[r²SCAN] CoPd₆Cu (P4/mmm, No. 123): closest Co–Pd contact distance = 2.71 angstrom, closest Pd–Cu contact distance = 2.71 angstrom, smallest palladium–palladium separation d_min = 2.71 angstrom
[r²SCAN+U] Sr₃Mn₂AlO₉ (P3̄m1, No. 164): closest Mn–O contact distance = 1.88 angstrom, closest Al–O contact distance = 1.91 angstrom, closest Sr–O contact distance = 2.68 angstrom
[r²SCAN] Ba₆Sr₂RhPd (Fm3̄m, No. 225): closest Ba–Rh contact distance = 3.10 angstrom, closest Ba–Pd contact distance = 3.22 angstrom, closest Ba–Sr contact distance = 4.47 angstrom
[r²SCAN] Sc₃Cu₂Au (P3̄m1, No. 164): closest Sc–Cu contact distance = 2.75 angstrom, closest Sc–Au contact distance = 2.85 angstrom
[r²SCAN] Sr₂Ga₃Ge₄ (Cmce, No. 64): closest Ga–Ge contact distance = 2.54 angstrom, closest Sr–Ge contact distance = 3.19 angstrom
[r²SCAN] Tm₄Os₇Ge₆ (Im3̄m, No. 229): closest Os–Ge contact distance = 2.57 angstrom, closest Tm–Os contact distance = 2.92 angstrom
[r²SCAN] Cr₃Se₈ (R3̄, No. 148): smallest selenium–selenium separation d_min = 2.39 angstrom, closest Cr–Se contact distance = 2.51 angstrom
[r²SCAN+rVV10] Y₂As (Pnma, No. 62): closest Y–As contact distance = 2.86 angstrom
[r²SCAN] Co₄AuAl₅ (P4/mmm, No. 123): closest Co–Al contact distance = 2.44 angstrom, closest Au–Al contact distance = 2.80 angstrom
[r²SCAN] Sr₂IrZn₂ (C2/m, No. 12): closest Ir–Zn contact distance = 2.51 angstrom, closest Sr–Zn contact distance = 3.12 angstrom
[r²SCAN+rVV10] BaMn₂Se₃ (Cmcm, No. 63): closest Mn–Se contact distance = 2.46 angstrom, closest Ba–Se contact distance = 3.29 angstrom
[r²SCAN] SmRhIn₂ (Cmcm, No. 63): closest Rh–In contact distance = 2.76 angstrom, closest Sm–Rh contact distance = 2.86 angstrom
[r²SCAN] Cu₂MnSiS₄ (I4̄2m, No. 121): closest Si–S contact distance = 2.15 angstrom, closest Cu–S contact distance = 2.29 angstrom, closest Mn–S contact distance = 2.43 angstrom
[r²SCAN] Ba₂Sr₃Zn₇ (P6̄2m, No. 189): smallest zinc–zinc separation d_min = 2.52 angstrom, closest Sr–Zn contact distance = 3.31 angstrom, closest Ba–Zn contact distance = 3.58 angstrom
[r²SCAN+rVV10] FrCrTe₂ (R3m, No. 160): closest Cr–Te contact distance = 2.79 angstrom, closest Fr–Te contact distance = 3.79 angstrom
[r²SCAN+U] Sr₂CuFeO₆ (P4/mmm, No. 123): closest Fe–O contact distance = 1.87 angstrom, closest Cu–O contact distance = 1.92 angstrom, closest Sr–O contact distance = 2.68 angstrom